unterminated α-Al2O3(0001), recoil ejection of Al from the surface, initial kinetic energy 24.06 eV on the highest Al atom (Al-O bonds to the surface: 3), velocity 50° from the outward normal at a random open azimuth, 1.37 nm² cell, 0 K, one trajectory | r2SCAN molecular dynamics | Al rise (t = 57.26 fs) 3.52 Å | Al rise (t = 70.93 fs) 4.02 Å